SrMgF4 (Cmcm): calculated and measured properties

Density
- measured: 3.9 g/cm³ (X-ray density, X-ray powder diffraction)
- calculated, PBE0: 3.76 g/cm³
- calculated, HSE06: 3.766 g/cm³
- calculated, r2SCAN: 3.85 g/cm³